Hf6SrBaO12 (R3m, rhombohedral) / MACE-MPA-0 (machine-learned potential) / single-crystal elastic constant C44 6.58 GPa / frequency of the highest optical mode at Γ in the computed cell 573.1 cm⁻¹ / ΔH_mix relative to BaHf3O6 (R3m) and SrHf3O6 (R3m) 8.017 meV per atom / VRH Poisson's ratio 0.403
GaInO3 (R-3, rhombohedral), (0001)-oriented surface, t_film = 18.8 Å / HSE06@PBE / calculated VBM–CBM gap 3.31 eV; vs experimental value: bulk GaInO3 (β-Ga2O3 type, C2/m): band gap 3.3 eV (approximate)